Computed values

| formula | case | method | remark | result |
|---|---|---|---|---|
| AbA–BcB–CaC–BcB–CaC–AbA-stacked 6-layer MoS2 slab | sites lettered from the bottom, anions in capitals | DFT (LDA) | not checked against measurements; the LDA lacks long-range dispersion | interlayer binding energy (per interface) 12.56 meV/Å² |
| bilayer of α-In2Se3-type In2S3, top layer fourfold side down and bottom layer fourfold side up, sliding from AcBbA BcCaB to AcBbA CaAbC stacking | at -2% biaxial strain, sites lettered from the bottom, anions in capitals | rev-vdW-DF2 | not checked against measurements; a layer's own planes slip at some shifts, so it may keep its form only by symmetry; this method probably binds layers somewhat too strongly | interlayer binding energy 15.79 meV/Å² |
| parallel bilayer of GaSe-type AlSe on PtSe2 sliding from AbC AbbA to AbC BccB stacking | sites lettered from the bottom, anions in capitals, strained to a common lattice | optB86b-vdW | not checked against measurements; sensitive to the choice of valence shells | interlayer binding energy (in AbC AbbA stacking) 20.21 meV/Å²; sliding barrier (out of AbC AbbA stacking) 18.03 meV per unit cell; sliding barrier per area (out of AbC AbbA stacking) 1.497 meV/Å²; sliding barrier (out of AbC BccB stacking) 13.61 meV per unit cell; peak interlayer shear stress (out of AbC AbbA stacking) 355 MPa |
| single-layer InSe stacked on polar single-layer Al2Te3 with the α-In2Se3 structure | 1×1 on 1×1 cells, the polar layer strained to fit, the polar layer's dipole away from InSe, which lies on its sixfold side | rev-vdW-DF2 | not checked against measurements; sensitive to the choice of valence shells | interlayer binding energy 17.07 meV/Å²; interlayer spacing between the facing atomic planes 3.160 Å |
| bilayer of BiTeI (Te-Bi-I from the bottom) sliding from AbC AcB to AbC BaC stacking | sites lettered from the bottom, anions in capitals | optB86b-vdW | not checked against measurements; sensitive to the choice of valence shells | interlayer binding energy (in AbC BaC stacking) 17.83 meV/Å²; sliding barrier (out of AbC BaC stacking) 23.37 meV per unit cell; sliding barrier per area (out of AbC BaC stacking) 1.432 meV/Å²; sliding barrier (out of AbC AcB stacking) 20.06 meV per unit cell; peak interlayer shear stress (out of AbC BaC stacking) 293 MPa |
| bilayer of GaSe-type Ga2SSe (Se-Ga-Ga-S from the bottom) on PtSe2 sliding from AbC AccA to AbC BaaB stacking | sites lettered from the bottom, anions in capitals, strained to a common lattice | DFT (LDA) | not checked against measurements; the LDA lacks long-range dispersion | interlayer binding energy (in AbC BaaB stacking) 11.27 meV/Å² |
| 6-layer stack of WS2 in AbA BcB AbA BcB CaC AbA stacking | sites lettered from the bottom, anions in capitals | rev-vdW-DF2 | not checked against measurements; this method probably binds layers somewhat too strongly | interlayer binding energy (per interface) 22.58 meV/Å² |
| stack of α-In2Se3 (fourfold side up), α-In2Se3 (fourfold side down) and α-In2Se3 (fourfold side down) (bottom to top) in AcBbA CaAbC BcCaB stacking | sites lettered from the bottom, anions in capitals | r2SCAN+rVV10 | not checked against measurements; rough, as the gap is nearly or fully closed | interlayer binding energy (per interface) 15.49 meV/Å²; electrostatic potential step (vacuum above minus below) -848.9 mV; out-of-plane 2D polarization (positive upward) -7.516 pC/m |
| bilayer of GaSe-type GaInS2 (S-In-Ga-S from the bottom) on PtSe2 sliding from AbC AbbA to AbC BccB stacking | sites lettered from the bottom, anions in capitals, strained to a common lattice | DFT (LDA) | not checked against measurements; the LDA lacks long-range dispersion | interlayer binding energy (in AbC AbbA stacking) 11.12 meV/Å² |
| 4-layer GaSe with stacking sequence AbbA-BccB-CaaC-AbbA | sites lettered from the bottom, anions in capitals | rev-vdW-DF2 | not checked against measurements; sensitive to the choice of valence shells | interlayer binding energy (per interface) 15.64 meV/Å² |
| antiparallel PtS2/HfS2 heterobilayer (PtS2 on top) sliding from AbC AcB to AbC BaC stacking | sites lettered from the bottom, anions in capitals, strained to a common lattice | rev-vdW-DF2 | not checked against measurements; this method probably binds layers somewhat too strongly | interlayer binding energy (in AbC AcB stacking) 19.10 meV/Å²; sliding barrier (out of AbC AcB stacking) 20.48 meV per unit cell; sliding barrier per area (out of AbC AcB stacking) 1.845 meV/Å²; sliding barrier (out of AbC BaC stacking) 10.30 meV per unit cell |
| heterostructure of monolayer WS2 on polar monolayer CuInP2S6 | 2×2 on 1×1 cells, the polar layer strained to fit, the polar layer's dipole towards WS2, which lies on its side with the Cu | optB86b-vdW | not checked against measurements; this method probably binds layers somewhat too strongly | interlayer binding energy 20.83 meV/Å² |
| 5L WSe2 with AbA/BaB/CbC/BaB/AbA stacking | sites lettered from the bottom, anions in capitals | optB86b-vdW | not checked against measurements; sensitive to the choice of valence shells | interlayer binding energy (per interface) 25.13 meV/Å² |
| antiparallel MgBr2/HfSe2 heterobilayer (MgBr2 on top) sliding from AbC AcB to AbC BaC stacking | sites lettered from the bottom, anions in capitals, strained to a common lattice | rev-vdW-DF2 | not checked against measurements; sensitive to the choice of valence shells | interlayer binding energy (in AbC AcB stacking) 15.26 meV/Å²; sliding barrier (out of AbC AcB stacking) 15.91 meV per unit cell; sliding barrier per area (out of AbC AcB stacking) 1.293 meV/Å²; sliding barrier (out of AbC BaC stacking) 7.86 meV per unit cell; peak interlayer shear stress (out of AbC AcB stacking) 275 MPa |
| antiparallel bilayer of GaSe-type GaTe sliding from AbbA BaaB to AbbA CbbC stacking | sites lettered from the bottom, anions in capitals | rev-vdW-DF2 | not checked against measurements; sensitive to the choice of valence shells | interlayer binding energy (in AbbA CbbC stacking) 15.80 meV/Å²; sliding barrier (out of AbbA CbbC stacking) 23.07 meV per unit cell; sliding barrier per area (out of AbbA CbbC stacking) 1.589 meV/Å²; sliding barrier (out of AbbA BaaB stacking) 17.25 meV per unit cell; peak interlayer shear stress (out of AbbA CbbC stacking) 340 MPa |
| a bilayer of GaSe-type Ga2SeTe (Se-Ga-Ga-Te from the bottom) on ZrSe2 sliding from AbC AccA to AbC BaaB stacking | sites lettered from the bottom, anions in capitals, strained to a common lattice | rev-vdW-DF2 | not checked against measurements; rough, as the gap is nearly or fully closed; sensitive to the choice of valence shells | interlayer binding energy (in AbC AccA stacking) 17.30 meV/Å²; sliding barrier (out of AbC AccA stacking) 21.97 meV per unit cell; sliding barrier per area (out of AbC AccA stacking) 1.707 meV/Å²; sliding barrier (out of AbC BaaB stacking) 8.55 meV per unit cell; peak interlayer shear stress (out of AbC AccA stacking) 339 MPa |
| antiparallel CdI2 bilayer undergoing an interlayer translation from the AbC AcB to the AbC BaC registry | sites lettered from the bottom, anions in capitals | optB86b-vdW | not checked against measurements; sensitive to the choice of valence shells | interlayer binding energy 15.69 meV/Å²; sliding barrier 17.71 meV per unit cell; sliding barrier per area 1.143 meV/Å²; peak interlayer shear stress 234 MPa |
| monolayer ZrS2 on a polar monolayer of α-In2Se3-type Al2Se3 | 1×1 on 1×1 cells, the polar layer strained to fit, the polar layer's dipole away from ZrS2, which lies on its sixfold side | r2SCAN+rVV10 | not checked against measurements | interlayer binding energy 16.81 meV/Å²; interlayer spacing between the facing atomic planes 3.150 Å; electrostatic potential step (vacuum above minus below) -2.059 V; electron transfer from the polar layer to ZrS2 1.81 ×10¹² cm⁻² |
| parallel bilayer of Bi2Te3 sliding from AbCaB CaBcA to AbCaB AbCaB stacking | sites lettered from the bottom, anions in capitals | DFT (LDA) | not checked against measurements; the LDA lacks long-range dispersion | interlayer binding energy (in AbCaB CaBcA stacking) 19.54 meV/Å² |
| single-layer GaS stacked on polar single-layer Ga2S3 with the α-In2Se3 structure | 1×1 on 1×1 cells, the polar layer strained to fit, the polar layer's dipole towards GaS, which lies on its fourfold side | optB86b-vdW | not checked against measurements; this method probably binds layers somewhat too strongly | interlayer binding energy 19.37 meV/Å² |
| parallel bilayer of CdI2-type ZnBr2 on HfSe2 sliding from AbC AbC to AbC BcA stacking | sites lettered from the bottom, anions in capitals, strained to a common lattice | optB86b-vdW | not checked against measurements; sensitive to the choice of valence shells | interlayer binding energy (in AbC AbC stacking) 19.18 meV/Å²; sliding barrier (out of AbC AbC stacking) 18.69 meV per unit cell; sliding barrier per area (out of AbC AbC stacking) 1.551 meV/Å²; sliding barrier (out of AbC BcA stacking) 7.51 meV per unit cell; peak interlayer shear stress (out of AbC AbC stacking) 318 MPa |
| SnSSe/PtSe2 van der Waals bilayer sliding from AbC AbC to AbC BcA stacking, upper SnSSe layer with Se facing PtSe2, S facing vacuum and Sn in between | sites lettered from the bottom, anions in capitals, strained to a common lattice | rev-vdW-DF2 | not checked against measurements; sensitive to the choice of valence shells | interlayer binding energy (in AbC BcA stacking) 20.43 meV/Å²; sliding barrier (out of AbC BcA stacking) 25.76 meV per unit cell; sliding barrier per area (out of AbC BcA stacking) 2.134 meV/Å²; sliding barrier (out of AbC AbC stacking) 22.48 meV per unit cell; peak interlayer shear stress (out of AbC BcA stacking) 479 MPa |
| 5-layer stack of InSe in AbbA BccB CaaC BccB CaaC stacking | sites lettered from the bottom, anions in capitals | rev-vdW-DF2 | not checked against measurements; sensitive to the choice of valence shells | interlayer binding energy (per interface) 15.87 meV/Å² |
| 3-layer stack of BN in Ab Ca Ab stacking | sites lettered from the bottom, anions in capitals | optB86b-vdW | not checked against measurements; this method probably binds layers somewhat too strongly | interlayer binding energy (per interface) 24.99 meV/Å² |